[PBEsol+D3] CdSr₂O₂ClBr (I4mm, no. 107): cell volume per atom = 20.0 Å³ per atom
[GGA-PBEsol] hcp Co (P63/mmc), +2% uniaxial strain along [1-100] (remark: doubtful): mean magnitude of the group velocity on the Fermi surface = 3.441 10⁵ m/s
[r2SCAN+SOC] RuTi₂Si₂ (Immm, no. 71), -0.8% biaxial strain in the (001) plane: cell volume per atom = 14.5 Å³ per atom
[GGA-PBEsol] Sn₂Ni₅Pt (I4/mmm, no. 139) (remark: doubtful): bulk resistivity at room temperature = 34.0 uOhm cm
[GGA-PBEsol] ZnBe₂SSe₂ (Cmc2₁, no. 36): formation energy per atom = -0.83 eV atom⁻¹
[RPA@r2SCAN] AlTlPAs (R3m, no. 160): formation energy per atom = -0.24 eV atom⁻¹
[HSE] Li4Cl3Br (Pm-3m), +2.4% biaxial strain in the (001) plane, other dimensions held: mean distance to the closest neighbouring atom = 2.608 Å, d_min(Li–first shell) = 2.608 Å, maximum first-shell bond length around lithium = 2.670 Å
[DD-r2SCANH] Cd2STe (I-42d): calculated band-gap energy = 1.93 eV
[HSE] ZnSiPSb (Cc, no. 9): calculated band-gap energy = 1.46 eV
[r²SCAN] WRu3 (P4/mmm) (remark: doubtful): mean magnitude of the group velocity on the Fermi surface = 4.740 10⁵ m/s
[GFN1-xTB (tight binding)] AlGa₅P₄As₂ (P3m1, no. 156) (remark: without LO-TO splitting): highest phonon wavenumber at q = 0 (without LO–TO splitting) = 385 cm⁻¹
[GGA-PBEsol] ordered In₀.₅Ga₀.₅Se (R3m, no. 160): formation energy per atom = -0.39 eV atom⁻¹
[HSE12] Sc₂PN (P4/mmm, no. 123), at 4.5 GPa: calculated band-gap energy = 0.00 eV
[HSE] CaGaP (P4/nmm): DOS near E_F (about ±0.2 eV) = 0.151 states/eV per atom
[AM05] ordered Mg₀.₂₅Hg₀.₂₅Zn₀.₅Te (P3m1, no. 156): m_h* (harmonic average over directions) = 0.161 m_0
[B1WC] Ag₂MgGeSe₄ (I-4, no. 82), +1.6% uniaxial strain along [100]: calculated band-gap energy = 1.51 eV
[r²SCAN] RuNiNb₄ (P2/m, no. 10): cell volume per atom = 16.2 Å³ per atom
[HSE06+D3(BJ)] Hf2TiSe6 (R-3): cell volume per atom = 22.6 Å³ per atom
[GGA-PBEsol] Mg2GeSiP4 (I-4), on the lattice of Mg2SnSiP4: calculated band-gap energy = 1.44 eV
[GGA-PBEsol] Cd₂Ca₃ (Immm, no. 71): K_0 = 29 GPa
[PET-MAD-S 1.6 (machine-learned potential)] Sc₂N (P6₃mc, no. 186), +1.2% biaxial strain in the (11-20) plane: lowest zone-center optical phonon frequency (negative if imaginary) = 61.07 cm⁻¹
[GGA-PBEsol] ordered Mg₀.₈Zn₀.₂O (R-3m, no. 166): lowest zone-center optical phonon frequency (negative if imaginary) = 109.1 cm⁻¹, average electronic part of the relative permittivity = 3.570, orientationally averaged refractive index in the long-wavelength limit = 1.889, optical anisotropy Δn (n_e − n_o) = -0.017
[AM05] Cu2CdTiS4 (I-42m): m_e* = 0.81 m_0
[optPBE-vdW] TaZrV2N4 (Pmm2): cell volume per atom = 10.4 Å³ per atom
[HSE06+D3] SiCl₃ (R-3, no. 148), at 2 GPa: lowest zone-center optical phonon frequency (negative if imaginary) = 41.64 cm⁻¹
[PET-OMat-S (machine-learned potential)] LaPtCu4 (F-43m): formation energy per atom = -0.31 eV atom⁻¹
[GGA-PBEsol] ordered Ba₀.₅Sr₀.₅Al₂ (Imm2, no. 44): formation energy per atom = -0.27 eV atom⁻¹
[revM06] ordered SrMgSi₀.₅Ge₀.₅ (Pmc2₁, no. 26): calculated band-gap energy = 1.48 eV
[r²SCAN] SnNi₃ (Pm-3m, no. 221), on the lattice of Ni3Ga (remark: without LO-TO splitting): highest phonon wavenumber at q = 0 (without LO–TO splitting) = 340 cm⁻¹
[r²SCAN] ordered Si₀.₅Ge₀.₅ (P2₁, no. 4): cell volume per atom = 19.5 Å³ per atom
[r2SCAN+D3(BJ)] ReNb₃S₈ (R3m, no. 160): m_h* (harmonic average over directions) = 1.139 m_0
[r²SCAN] ordered AlP₀.₅Sb₀.₅ (Pmc2₁, no. 26), -1% biaxial strain in the (001) plane: maximum first-shell bond length around aluminum = 2.658 Å, ε_⊥ (normal to the (001) plane) = 0.455 %